Computed values

| Formula | Space group | System | Functional | Remark | Result |
|---|---|---|---|---|---|
| MnNiZn6 | I4/mmm | 12 GPa | DFT-PBEsol | - | N(E) within ~0.4 eV of E_F 0.374 states/eV per atom; maximum site-projected spin moment 2.161 Bohr magnetons |
| Y2Ni6AlTl3 | C2/m | under biaxial strain of +2% in the (100) plane | DFT-r2SCAN | - | N(E) within ~0.4 eV of E_F 0.824 states/eV per atom; energy difference ΔE with respect to the unstrained lattice 4.425 meV per atom; half-trace of the in-plane stress tensor (compression negative) 2.039 GPa |
| ScTaRu | Pmmm | - | DFT-PBEsol | - | N(E) within ~0.4 eV of E_F 0.758 states/eV per atom |
| CoPtAl2 | P21 | - | DFT-r2SCAN | - | N(E) within ~0.4 eV of E_F 0.289 states/eV per atom; spin polarization near E_F -20.63 %; maximum site-projected spin moment 1.177 Bohr magnetons |
| NiSe2 | Pbca | - | DFT-r2SCAN | - | N(E) within ~0.4 eV of E_F 0.647 states/eV per atom |
| CoPd4 | I4/mmm | spins parallel | BEEF-vdW | - | N(E) within ~0.4 eV of E_F 1.278 states/eV per atom; spin polarization near E_F -37.44 %; maximum site-projected spin moment 2.028 Bohr magnetons |
| Y5ZrZn6 | Immm | - | DFT-PBEsol | - | N(E) within ~0.4 eV of E_F 0.882 states/eV per atom |
| MnPd3Ag4 | Immm | spins ferromagnetic | LAK | - | N(E) within ~0.4 eV of E_F 0.279 states/eV per atom; spin polarization near E_F -14.17 %; maximum site-projected spin moment 4.250 Bohr magnetons |
| CrAgTe4 | P2/m | - | DFT-HSE06 | - | N(E) within ~0.4 eV of E_F 0.269 states/eV per atom; maximum site-projected spin moment 3.236 Bohr magnetons |
| Pd3PtNi6 | Cm | ordered, space group Cm, 41% unlike pairs | r2SCAN+rVV10 | - | N(E) within ~0.4 eV of E_F 0.880 states/eV per atom; spin polarization near E_F -64.55 %; maximum site-projected spin moment 1.012 Bohr magnetons |
| MoPdSe4 | P21/c | - | DFT-PBEsol | - | N(E) within ~0.4 eV of E_F 0.569 states/eV per atom; Hill shear modulus 55.79 GPa; aggregate Young's modulus Y (VRH) 144.4 GPa; ν (Hill average) 0.294; polycrystalline longitudinal elastic wave velocity v_l 5.033 km s⁻¹; speed of sound (shear waves, polycrystal) 2.717 km s⁻¹ |
| LiVTe2 | P-3m1 | - | DFT-PBEsol | - | N(E) within ~0.4 eV of E_F 0.576 states/eV per atom; relative energy E_rel (reference: P63/mmc ordering) 111.9 meV per atom |
| C2Cl4N3Bi | Cmcm | - | rVV10 | - | N(E) within ~0.4 eV of E_F 0.546 states/eV per atom |
| GeSi3C3Sn | P3m1 | uniaxial strain ε = -3% along [0001] | PBEsol+SOC | - | N(E) within ~0.4 eV of E_F 0.112 states/eV per atom |
| Mg3TaO4 | Cmmm | lattice parameters set to Mg3VO4 values | TASK | - | N(E) within ~0.4 eV of E_F 0.270 states/eV per atom |
| MgMoN2 | P-6m2 | - | DFT-PBEsol | - | N(E) within ~0.4 eV of E_F 0.375 states/eV per atom; relative energy E_rel (reference: P63/mmc ordering) 456.9 meV per atom |
| Cr3PtN | P-4m2 | - | DFT-r2SCAN | - | N(E) within ~0.4 eV of E_F 0.677 states/eV per atom; maximum site-projected spin moment 2.637 Bohr magnetons; m_L (most magnetic element) -0.010 Bohr magnetons |
| Fe2Pd9Bi | I4/mmm | 10 GPa | DFT-r2SCAN | not the ground state | N(E) within ~0.4 eV of E_F 0.613 states/eV per atom; spin polarization near E_F -41.00 %; maximum site-projected spin moment 3.588 Bohr magnetons |
| ordered Ta0.5Nb0.5WSe3Te | P3m1 | - | r2SCAN+rVV10 | - | N(E) within ~0.4 eV of E_F 0.500 states/eV per atom |
| Zn3Ge | Pmmn | lattice parameters set to Cu3Ge values | WC | - | N(E) within ~0.4 eV of E_F 0.279 states/eV per atom |
| orthorhombic MnAl6 | - | under +2.4% shear between [001] and [100] | HISS | - | N(E) within ~0.4 eV of E_F 0.205 states/eV per atom |
| Fe3Co2Pt4Ni3 | P2/m | - | EV93 | - | N(E) within ~0.4 eV of E_F 0.684 states/eV per atom; spin polarization near E_F -44.92 %; maximum site-projected spin moment 3.040 Bohr magnetons |
| Ge6S5 | C2/m | - | TM | - | N(E) within ~0.4 eV of E_F 0.308 states/eV per atom |
| Fe5Ni4Si3 | C2/m | - | DFT-PBEsol | - | N(E) within ~0.4 eV of E_F 0.848 states/eV per atom; spin polarization near E_F -26.46 %; maximum site-projected spin moment 2.488 Bohr magnetons; energy relative to the Imm2 ordering with 67% unlike pairs -11.99 meV per atom |